DFT results

Formula & Symmetry & experimental value & Method & ΔE_f [eV per atom] \\
\hline
TcCoCl6 & C2/c & - & r2SCAN+U & -1.03 \\
VCrTe2I & Pnma & - & r2SCAN+rVV10 & -0.58 \\
scandium oxysulfide & P-3m1 & Sc2O2S (hexagonal, P63/mmc): formation enthalpy -3.789 eV/atom (298 K) & r²SCAN & -3.33 \\
Lu2TlCsSe4 & P2/m & - & HSEsol & -1.69 \\
CrCaCl4 & I4/mcm & - & r2SCAN+rVV10 & -2.10 \\
Mo2Fe2La3O12 & P1 & - & r²SCAN & -2.67 \\
Co3Zr2Si & P63/mmc & - & r²SCAN & -0.48 \\
GdRhPb & P-62m & - & r²SCAN & -0.72 \\
Co10AsO16 & P2/m & - & r2SCAN+U & -1.25 \\
Cr2GdSi2 & I4/mmm & - & r²SCAN & -0.54 \\
EuAl2Se4 & Cccm & - & r2SCAN+rVV10 & -1.43 \\
SnLi2Rb2O4 & C2/m & - & r²SCAN & -1.83 \\
Co6Ti3Ge2As & I4/mmm & - & r²SCAN & -0.46 \\
stannous chloride & P21/c & SnCl2 (Pnma): formation enthalpy -325.1 kJ/mol (298 K) & r2SCAN+rVV10 & -1.20 \\
Cr2Cs3F12 & R3m & - & r2SCAN+U & -2.81 \\
Ga2ZnMn3Y3 & P-62m & - & r²SCAN & -0.45 \\
Sb2AsTe2 & C2/m & - & r2SCAN+rVV10 & -0.06 \\
CaNi2Si4 & I4/mmm & - & r²SCAN & -0.25 \\
CrAgF5 & P-1 & - & r2SCAN+U & -2.30 \\
MnLa2BaTe5 & I4/mcm & - & PBE & -1.30 \\
Li4Ga3H16B & Cm & - & r²SCAN & -0.19 \\
K2Te & Fm-3m & - & r2SCAN0 & -1.28 \\
SnGdLi & F-43m & - & PBE & -0.47 \\
Pb2Ge3O8 & C2/m & - & PBE & -1.48 \\